DFT results

* aqueous cleavage of the Ga-O bond of Ga(OH)2(H2O)-OZn(OH)(H2O)2 (a cluster model of an oxide of In, Ga, Zn or Sn, such as IGZO or ITO) by water, model with 3 extra explicit waters, bond hydrolysis in pure water: r²SCAN-D4/SMD//B3LYP-D4 (remark: this method missed its lab check; the change with temperature is unreliable; the metal has fewer neighbors than in many solids, so may react far more easily than its film; the metal may hold too few waters; ωB97M-V's barriers on metals are below measured ones; forms with a further bridge, which can be much lower, were left out) log10(k$_{Eyring}$/s⁻¹) per bond at 80 °C in pure water 8.2, log10(k$_{Eyring}$/s⁻¹) per bond at 160 °C in pure water 8.2
* oxygen vacancy with an added nitrogen atom near the interface of Al$_2$O$_3$ deposited on GaN(0001), a-Al$_2$O$_3$/GaN(000-1) N-face, interface 2, 1.1 Å into the a-Al$_2$O$_3$: HISS (remark: one site in one model; the defect moves or rebonds away from this site; not checked against measurements) N binding energy at fixed charge state q = 0 (free-atom reference, positive = bound) 6.08 eV, N binding energy at fixed charge state q = -1 (free-atom reference, positive = bound) 8.01 eV, energy released on binding a free N atom with the Fermi level in the middle of the GaN band gap 6.08 eV, energy released on binding a free N atom with the Fermi level at the bottom of the GaN conduction band 7.80 eV
* amorphous SiO$_2$ with a monoclinic HfO$_2$(001) overlayer, O atom (bonded to 1 Si at 1.62 Å and 2 Hf at 2.19 to 2.23 Å; 2.3 Å from the defect's centre; at the interface) at an O vacancy (charge +1; spin moment 1 μB; 0.7 Å into the monoclinic HfO2 from the interface) in a stack: HSE06 hybrid DFT (remark: one small model of the interface) IAO atomic charge of oxygen in the electronic ground state -0.85 e
* the reaction AlCl3* → AlCl2* + Cl* on Al-terminated Al3Ta(110) precovered with 8.6 Cl per nm², 1.4 nm² cell: harmonic transition-state theory on RPBE//rev-vdW-DF2 (remark: the surface itself rearranges; the layer rearranges into a higher form than its reference, and a lower one may exist; an adsorbed state may be short-lived; the layer has a lower arrangement that the search missed; the barrier may be far too high, as the path may not begin at the reactant's lowest pose; may include a further rebuilding of the surface; no saddle, and the path may rise further; may be too fast, as any rise to the separated fragments isn't counted; the reactant is unbound in this method, so this means little) log₁₀ of the forward rate constant k$_f$ (s⁻¹) at 200 °C -5.0, log₁₀ of the forward rate constant k$_f$ (s⁻¹) at 300 °C -2.2, log₁₀ of the forward rate constant k$_f$ (s⁻¹) at 400 °C -0.2
* cleavage of the Sn–O bond by H$_3$PO$_4$ in water for the Sn(OH)$_2$F-OSn(OH)$_3$ cluster model of SnO$_2$, 3 additional explicit water molecules, 1 M etchant, pathway in which the metal first binds the incoming group: LC-ωPBE-D3(BJ)/SMD//B3LYP-D4 (remark: this method missed its lab check; no saddle was found, so a constrained structure stands in for it; includes the metal's uptake of water; the metal may hold too few waters; forms with a further bridge, which can be much lower, were left out) Gibbs free energy ΔG at 25 °C of the second transition state, in which the Sn–O bond breaks and H is transferred, referenced to infinitely separated reactants -77.7 kJ mol⁻¹
* Ti$_2$N [P4$_2$/mnm, tetragonal], P bound to the N vacancy, P neighboring 6 Ti, incl. N vacancy formation, μ_P from P2(g), μ_N from pure N: r²SCAN+rVV10 on rescaled r²SCAN geometries (remark: not checked against measurements) solution energy E$_{sol}$ excluding zero-point energy 2.22 eV, solution energy including r2SCAN zero-point energy 2.28 eV
* protolytic elimination of HCl from WCl$_5$ + H$_2$O$_2$ to form W(OOH)Cl$_4$ in the gas phase: ωB97M-V//ωB97X-D3(BJ) (remark: this method missed its lab check on activation energies; strong spin-orbit coupling is left out) H(TS) − H(separated reactants) at 298 K on the doublet (S = 1/2) surface 9.4 kJ mol⁻¹
* a Ga dangling bond (backed by three N) with added O near the interface of Al2O3 on Al0.25Ga0.75N(0001), 0.8 Å into the Al0.25Ga0.75N from interface 1, the Ga face, (0001), of Al0.25Ga0.75N against Al2O3: r2SCAN meta-GGA (remark: one site in one model; a lower structure may be missing; the passivant also bonds to other atoms; the same calculation in HSE06 missed its lab check) defect transition level (+1/0) above E$_V$ of Al$_{0.25}$Ga$_{0.75}$N 0.08 eV, defect transition level (0/-1) above E$_V$ of Al$_{0.25}$Ga$_{0.75}$N 0.53 eV